Simulation summary

Q: What does HSE give for VRu2Zn [P4/mmm, no. 123] (remark: doubtful: it includes the strain energy of another functional's geometry)?
A: The formation energy is -0.40 eV/atom.

Task: estimate the LDA result for BaSrZnGe [Amm2, no. 38].
Answer: formation energy -0.42 eV/atom

Q: What does rVV10 give for Ta2TiIr [Fm-3m]?
A: The formation energy is -0.34 eV/atom.

Q: What does GGA-PBEsol give for Ba2GeSe4 [Ama2, no. 40]?
A: The formation energy is -1.35 eV/atom.

Q: What does r²SCAN give for Sr2AuN [R-3m, no. 166]?
A: The formation energy is -0.75 eV/atom.

Task: estimate the r²SCAN+SOC result for AgCuHgGeSe4 [I-4] (remark: doubtful: it includes the strain energy of another functional's geometry).
Answer: formation energy -0.28 eV/atom

Task: estimate the rev-vdW-DF2 result for Ga3PAsSb [C222, no. 21] (remark: doubtful: it includes the strain energy of another functional's geometry).
Answer: formation energy -0.24 eV/atom

Task: estimate the SCAN result for Ta2WMoC4 [P3m1] (remark: doubtful: it includes the strain energy of another functional's geometry).
Answer: formation energy -0.09 eV/atom

Q: What does r²SCAN+D3(BJ)-ATM give for ordered AlTe0.75S0.25 [Cm, no. 8]?
A: The formation energy is -0.55 eV/atom.

Task: estimate the optB86b-vdW result for In3Al2As2NP2 [Cm, no. 8] (remark: doubtful: it includes the strain energy of another functional's geometry).
Answer: formation energy -0.34 eV/atom

Q: What does HSE give for CaTa2O6 [C2/m, no. 12]?
A: The formation energy is -3.12 eV/atom.

Q: What does r²SCAN+D3(BJ)-ATM give for In3GaAl2N6 [P3m1, no. 156]?
A: The formation energy is -0.62 eV/atom.

Q: What does GGA-PBEsol give for KNa3SiCN4 [Cm, no. 8]?
A: The formation energy is -0.27 eV/atom.

Task: estimate the AM05 result for Ta2FeCoNi4 [Cmmm, no. 65] (remark: doubtful: it includes the strain energy of another functional's geometry).
Answer: formation energy -0.27 eV/atom

Task: estimate the GGA-PBEsol result for ScAl4Sb4P [I-4, no. 82].
Answer: formation energy -0.21 eV/atom

Q: What does PET-OMat-S (machine-learned potential) give for V2MoIr [Fm-3m]?
A: The formation energy is -0.34 eV/atom.